Computed values

hydrolysis of the Ge-Ge bond in GeH(GeH₃)(OH)-GeH₃ (a cluster model of germanium) in aqueous solution, direct pathway with no adduct intermediate, in pure water, 3 extra water molecules treated explicitly by ωB97M-V/SMD//B3LYP-D4 (remark: this method missed its lab check) -> ΔG_RC relative to isolated reactants (T = 25 °C) 12.9 kJ/mol, free energy of TS1 (forming Ge-O, breaking Ge-Ge) relative to isolated reactants at 25 °C 141.8 kJ/mol, ΔG of the intermediate vs. separated reactants (bond broken, new group bound to the center, 25 °C) 128.4 kJ/mol, ΔG(separated reactants → product complex) at 25 °C 10.6 kJ/mol
NaCl-type GaN with In substituting 50% of the cations, cell and ions relaxed to zero stress, single Ga₂₄In₂₄N₄₈ SQS cell by r2SCAN+rVV10 (remark: not checked against measurements) -> a lattice parameter 4.485 Å